Computed values

r²SCAN+rVV10 run on hydrogenated amorphous carbon (a-C:H) with 36% H (modelled as C96H54), reaction C=C + HBr → C(Br)-CH of one molecule with one C=C bond, at one 1.37 Å bond picked for a low product, with the attacked C bonded to 1 H and 2 C, and the double bond's other C to 3 C at angles of 108° and 127° to the bond, in the product (remark: the glass is a bond-switching model) finished: atoms-in-molecules (AIM) charge on the C undergoing attack = -0.04 e, Bader atomic charge of the other C in the double bond = -0.02 e, partial charge (Bader) on the molecule's Br = -0.23 e, Bader charge q(H) of the transferred atom = 0.07 e